{"compound": "hexagonal Hf₅Ge₃", "space_group": "P6₃/mcm", "system": "Au_Hf (15-fold site), 1 in 20", "method": "OFR2", "remark": "doubtful: it includes the strain energy of another functional's geometry", "substitution energy E_sub [eV]": 1.47}
{"compound": "hexagonal Au₃Ag₃Al₂", "space_group": "P6̄2m", "system": "Hg_Au, 1 in 9", "method": "r²SCAN-L", "remark": "doubtful: it includes the strain energy of another functional's geometry", "substitution energy E_sub [eV]": 1.14}
{"compound": "orthorhombic Au₄In₃Sb", "space_group": "Pmm2", "system": "Hg_Au (next to 2 Au, 3 In and 4 Sb), 1 in 16", "method": "r2SCAN meta-GGA", "substitution energy E_sub [eV]": 0.48}
{"compound": "tetragonal Hf₅Si₄", "space_group": "P4₁2₁2", "system": "Ta_Hf (6-fold site), 1 in 20", "method": "r²SCAN+SOC", "remark": "doubtful: it includes the strain energy of another functional's geometry", "substitution energy E_sub [eV]": 0.05}
{"compound": "cubic Sc₆ZrS₈", "space_group": "Fm3̄m", "system": "Se_S (6-fold site), 1 in 32", "method": "SCAN+rVV10", "remark": "doubtful: it includes the strain energy of another functional's geometry", "substitution energy E_sub [eV]": 0.91}
{"compound": "tetragonal Mg₂SnSiN₄", "space_group": "I4̄2m", "system": "Ge_Si, 1 in 5", "method": "HSE06 hybrid DFT", "remark": "doubtful: it includes the strain energy of another functional's geometry", "substitution energy E_sub [eV]": 2.39}
{"compound": "orthorhombic La₂IrAu₃Al₄", "space_group": "C222", "system": "Ga_Au (4-fold site), 1 in 9", "method": "r2SCAN meta-GGA", "substitution energy E_sub [eV]": 0.42}
{"compound": "orthorhombic Y₂PdCu₃Ga₄", "space_group": "C222", "system": "Si_Ga (site 3 of 3), 1 in 12", "method": "r2SCAN meta-GGA", "substitution energy E_sub [eV]": -0.48}
{"compound": "monoclinic GeSi₃C₃Sn", "space_group": "Pm", "system": "Sb_Sn, 1 in 4", "method": "r2SCAN meta-GGA", "substitution energy E_sub [eV]": 1.27}
{"compound": "orthorhombic GaAl₃P₂Sb₂", "space_group": "Amm2", "system": "In_Ga, 1 in 4", "method": "HSE06 hybrid DFT", "remark": "doubtful: it includes the strain energy of another functional's geometry", "substitution energy E_sub [eV]": 0.23}
{"compound": "orthorhombic MoSTe", "space_group": "Pnma", "system": "Br_S, 1 in 8", "method": "BEEF-vdW", "remark": "doubtful: it includes the strain energy of another functional's geometry", "substitution energy E_sub [eV]": 1.58}
{"compound": "rhombohedral Ag₃SI", "space_group": "R3", "system": "Br_I, 1 in 9", "method": "r2SCAN meta-GGA", "substitution energy E_sub [eV]": -0.31}
{"compound": "monoclinic Cu₂ZnSnO₄", "space_group": "C2/m", "system": "Ga_Zn, 1 in 4", "method": "r2SCAN meta-GGA", "substitution energy E_sub [eV]": 0.18}
{"compound": "RbCN5O2", "space_group": "P1", "system": "P substituting for N (site 4 of 5), 1 in 20", "method": "r²SCAN+rVV10", "substitution energy E_sub [eV]": -4.55}
{"compound": "tetragonal Ga₃AlP₄", "space_group": "I4̄2m", "system": "In_Ga (site 2 of 2), 1 in 15", "method": "r²SCAN+D3(BJ)-ATM", "substitution energy E_sub [eV]": 0.45}
{"compound": "monoclinic Rb₂OsF₂Br₄", "space_group": "C2/m", "system": "Ga_Os, 1 in 4", "method": "r2SCAN meta-GGA", "substitution energy E_sub [eV]": -2.43}
{"compound": "trigonal HfTaCN", "space_group": "P3m1", "system": "B_C, 1 in 9", "method": "DFT (PBEsol)", "substitution energy E_sub [eV]": 0.93}
{"compound": "Li4SrAs2", "space_group": "R-3m", "system": "Si substituting for As, 1 in 14", "method": "DFT (PBEsol)", "substitution energy E_sub [eV]": 2.57}
{"compound": "monoclinic Ge₈SSe₅Te₂", "space_group": "Pm", "system": "P_Te (site 2 of 2), 1 in 4", "method": "SevenNet-0 (machine-learned potential)", "remark": "doubtful: it includes the strain energy of another functional's geometry", "substitution energy E_sub [eV]": 0.34}
{"compound": "hexagonal LiBaAs", "space_group": "P6̄m2", "system": "Y_Ba, 1 in 8", "method": "DFT-LDA", "remark": "doubtful: it includes the strain energy of another functional's geometry", "substitution energy E_sub [eV]": 0.80}
{"compound": "orthorhombic Au₆Cu₅", "space_group": "Immm", "system": "Cd_Au (next to 5 Au and 6 Cu), 1 in 18", "method": "HSE06 hybrid DFT", "substitution energy E_sub [eV]": -0.17}
{"compound": "In7AlSb8", "space_group": "P1", "system": "Mg substituting for In (site 7 of 7), 1 in 14", "method": "HSE06 hybrid DFT", "remark": "doubtful", "substitution energy E_sub [eV]": 0.30}
{"compound": "monoclinic InSeS", "space_group": "P2₁/c", "system": "Ga_In, 1 in 8", "method": "HSE06 hybrid DFT", "remark": "doubtful: it includes the strain energy of another functional's geometry", "substitution energy E_sub [eV]": 0.06}
{"compound": "hexagonal La₃MnAlS₇", "space_group": "P6₃", "system": "Zn_Mn, 1 in 4", "method": "HSE06 hybrid DFT", "remark": "not the ground state", "substitution energy E_sub [eV]": 0.87}